Simulation summary

[r2SCAN meta-GGA] As3 Bi4 Ga7 in R3m, No. 160: mean density of states in a window of roughly ±0.4 eV centred on EF = 0.078 states/eV per atom
[DFT (PBEsol)] Ag1 Au1 Co1 In1 in I-4m2, No. 119, at 6 GPa: mean density of states in a window of roughly ±0.4 eV centred on EF = 0.761 states/eV per atom, largest single-site spin moment (m_max) = 1.097 Bohr magnetons
[vdW-DF-cx] Sb8 Te3 in R-3m, No. 166: mean density of states in a window of roughly ±0.4 eV centred on EF = 0.188 states/eV per atom
[DFT-LDA] Al4Zr2C5 in R-3m: mean density of states in a window of roughly ±0.4 eV centred on EF = 0.174 states/eV per atom
[GFN1-xTB (tight binding)] S1 Se7 Ta1 W3 in P3m1, No. 156, -0.5% uniaxial strain along [11-20]: mean density of states in a window of roughly ±0.4 eV centred on EF = 0.335 states/eV per atom, strain energy = 0.218 meV atom⁻¹, applied uniaxial stress (σ > 0 for tension) = -0.731 GPa
[r2SCAN meta-GGA] Co1 Ni3 Si4 in Pmc21, No. 26: mean density of states in a window of roughly ±0.4 eV centred on EF = 0.265 states/eV per atom
[HISS] Ir1 Mn1 in P4/mmm, No. 123: mean density of states in a window of roughly ±0.4 eV centred on EF = 0.684 states/eV per atom, largest single-site spin moment (m_max) = 4.054 Bohr magnetons
[BEEF-vdW] C4 N5 S3 in P-1, No. 2: mean density of states in a window of roughly ±0.4 eV centred on EF = 0.189 states/eV per atom
[vdW-DF3-opt1] Ti2Si2MoC5 in P3m1, P3m1 order with 25% unlike pairs: mean density of states in a window of roughly ±0.4 eV centred on EF = 0.319 states/eV per atom
[DFT-LDA] Fe1 Sn5 in I4/mcm, No. 140: mean density of states in a window of roughly ±0.4 eV centred on EF = 0.599 states/eV per atom, electron spin polarization in an energy window around EF = -14.61 %, largest single-site spin moment (m_max) = 2.081 Bohr magnetons
[r2SCAN meta-GGA] Pd2 Pu1 Si2 in I4/mmm, No. 139, +2.4% biaxial strain in the (110) plane, other dimensions held: mean density of states in a window of roughly ±0.4 eV centred on EF = 0.991 states/eV per atom, largest single-site spin moment (m_max) = 5.050 Bohr magnetons
[GFN1-xTB (tight binding)] Mo1 Nb2 Se8 W1 in Pmm2, No. 25, +1.5% uniaxial strain along [100] (remark: doubtful: it relaxed to a cell whose proportions differ from the given one's by over 8%): mean density of states in a window of roughly ±0.4 eV centred on EF = 0.569 states/eV per atom, strain energy = 1.442 meV atom⁻¹, applied uniaxial stress (σ > 0 for tension) = 1.537 GPa